Compound & Case & Method & Remark & Initial-state oxygen 1s core-electron binding energy minus its mean value in the film without defects [eV] & Initial-state oxygen 1s core-electron binding energy minus that of the same atom without the defect [eV] \\
\hline
amorphous phase of InGaZnO$_4$ (3 K/ps quench) & O atom (bonded to 2 In and 2 Zn; 2.76 Å from the defect) at an O vacancy holding one H (charge +1; as H on metal; the missing O was bonded to 2 In, 1 Ga and 1 Zn; nearest metals In at 2.1 Å, Zn at 2.2 Å, Ga at 2.2 Å, In at 2.8 Å and Ga at 3.3 Å) & DFT (r2SCAN) & not checked against measurements; a learned potential made the glass; includes a lasting rearrangement of the glass; without the cell's charged background, about 0.2 eV higher per unit of positive charge; with the core hole its sign may differ & -0.64 & -0.16 \\